{"formula": "Ta2NbAsP2", "sg": "Amm2", "case": "uniaxial [001] strain of -1%", "xc": "rev-vdW-DF2", "average DOS within approximately ±0.2 eV of the Fermi level [states/eV per atom]": 0.172, "strain energy Es [meV per atom]": 1.063, "uniaxial stress (+ tensile, − compressive) [GPa]": -2.024}
{"formula": "Rh3Zn", "sg": "P4/mmm", "xc": "DFT-LDA", "average DOS within approximately ±0.2 eV of the Fermi level [states/eV per atom]": 1.113}
{"formula": "Zr3TaC4", "sg": "Cmmm", "xc": "HSE", "average DOS within approximately ±0.2 eV of the Fermi level [states/eV per atom]": 0.156}
{"formula": "Ti4Co3Cu", "sg": "Pmmm", "case": "under +4.5% shear between [100] and [010]", "xc": "MVS", "average DOS within approximately ±0.2 eV of the Fermi level [states/eV per atom]": 0.684, "spin polarization P close to the Fermi level [%]": 54.61, "highest spin magnetic moment among all atomic sites [μB]": 1.400}